Calculated properties

trigonal MgZnO₂ (P3m1, No. 156) by PBE → shear modulus (Hill average) 44.49 GPa, Young's modulus (Hill average) 118.9 GPa, energy relative to the Pmc21 structure 2.28 meV/atom
cubic LiAlCo₄Se₈ (F-43m, No. 216) by PBEsol → shear modulus (Hill average) 35.90 GPa, Young's modulus (Hill average) 94.34 GPa, elastic constant C11 118.1 GPa, elastic constant C12 67.65 GPa, elastic constant C44 45.49 GPa
monoclinic Y₂ZrO₅ (C2/c, No. 15) by MACE-MPA-0+D3(BJ) (machine-learned potential) → shear modulus (Hill average) 55.65 GPa, Young's modulus (Hill average) 147.7 GPa, Poisson's ratio (Hill average) 0.327, longitudinal speed of sound in a polycrystal 6.582 km/s, transverse speed of sound in a polycrystal 3.338 km/s, elastic Debye temperature 456.8 K
Mn6IrNi (P4/mmm) by MACE-MPA-0 (machine-learned potential) → shear modulus (Hill average) 110.6 GPa, Young's modulus (Hill average) 256.9 GPa, elastic constant C11 224.3 GPa, elastic constant C12 71.36 GPa, elastic constant C13 86.32 GPa, elastic constant C33 201.7 GPa
rhombohedral Zr₂NO (R-3m, No. 166) by SevenNet-0 (machine-learned potential) → shear modulus (Hill average) 48.28 GPa, Young's modulus (Hill average) 134.2 GPa, elastic constant C11 278.2 GPa, elastic constant C12 170.7 GPa, elastic constant C13 176.6 GPa, elastic constant C33 228.5 GPa
La3PbC (Pm-3m) by PET-MAD-S 1.6 (machine-learned potential) → shear modulus (Hill average) 39.71 GPa, Young's modulus (Hill average) 98.96 GPa, elastic constant C11 123.0 GPa, elastic constant C12 35.99 GPa, elastic constant C44 37.37 GPa, Poisson's ratio (Hill average) 0.246
LuYAl2O6 (Imm2) by MACE-MPA-0 (machine-learned potential) → shear modulus (Hill average) 82.91 GPa, Young's modulus (Hill average) 215.4 GPa, Poisson's ratio (Hill average) 0.299, longitudinal speed of sound in a polycrystal 6.568 km/s, transverse speed of sound in a polycrystal 3.516 km/s, elastic Debye temperature 538.3 K
beta-copper monochloride by PBE → shear modulus (Hill average) 10.59 GPa, Young's modulus (Hill average) 29.60 GPa, elastic constant C11 60.26 GPa, elastic constant C12 42.03 GPa, elastic constant C13 38.61 GPa; vs experiment: CuCl (F-43m): Young's modulus = 24.8 GPa; CuCl (zincblende, F-43m): shear modulus = 8.78 GPa (Hill average from single-crystal stiffnesses, ultrasonic pulse)
tetragonal InAlP₂ (P-4m2, No. 115) by GFN1-xTB (tight binding) → shear modulus (Hill average) 28.26 GPa, Young's modulus (Hill average) 74.69 GPa, elastic constant C11 114.8 GPa, elastic constant C12 41.71 GPa, elastic constant C13 56.17 GPa, elastic constant C33 90.20 GPa
orthorhombic MnFe₂CoPt₈ (Pmm2, No. 25) by MACE-MPA-0 (machine-learned potential) → shear modulus (Hill average) 98.17 GPa, Young's modulus (Hill average) 258.6 GPa
cubic ErVO₃ (Pm-3m, No. 221) by PET-OMat-S (machine-learned potential) → shear modulus (Hill average) 56.93 GPa, Young's modulus (Hill average) 154.5 GPa, elastic constant C11 281.9 GPa, elastic constant C12 129.0 GPa, elastic constant C44 46.65 GPa, Poisson's ratio (Hill average) 0.357
Bi3Te2Se (P3m1) by GFN1-xTB (tight binding) → shear modulus (Hill average) 17.08 GPa, Young's modulus (Hill average) 46.97 GPa, elastic constant C11 86.63 GPa, elastic constant C12 46.51 GPa, elastic constant C13 55.15 GPa, elastic constant C33 77.10 GPa